We ran r2SCAN ΔSCF on r2SCAN+rVV10 geometries on a surface Ga atom (bonded to 4 O, and to N of the adsorbate; 1.9 Å below the adsorbate-free surface's top heavy atom) beside intact adsorbed SiH(NMe2)3 on bare amorphous InGaZnO4 (coverage 0.86 per nm²) (remark: its lab check passed, but had no case like this; one small patch, and a learned potential made the glass; its calibration, in a metal, may not carry over; at best metastable, as a reacted form is lower; a bond of the surface opens) and found that its Ga 2p3/2 BE (vs. E_vac of the adsorbate-free surface, one-point calibration to experiment) is 1122.95 eV.
When the reaction [CH3O]* + Ru(EtCp)(dmpd) → dmpd* + [CH3O]Ru(EtCp) (Ru(EtCp)(dmpd) = (2,4-dimethylpentadienyl)(ethylcyclopentadienyl)ruthenium) at a full inhibitor layer of trimethoxy(propyl)silane (bound by Si(nPr)(OMe)3 → SiC5H13O2* + CH3O*; 1.7 per nm²) on TiN(100) (clean surface) (1.78 nm² cell, gas at 10 Pa) is calculated with transition-state theory on optB88-vdW//r2SCAN+rVV10 (remark: not checked against measurements; from a constrained structure, not a true saddle; its electronic state is in doubt; with estimated vibrations), the common logarithm of the forward reaction rate coefficient (per second, from the adsorbed state) at 250 °C is -35.6.